FeCu3 (space group #123); DFT-HSE06; E_f: 0.1 eV atom⁻¹
BaIr2Ni (space group R3m); MACE-MPA-0 (machine-learned potential); E_f: -0.1 eV atom⁻¹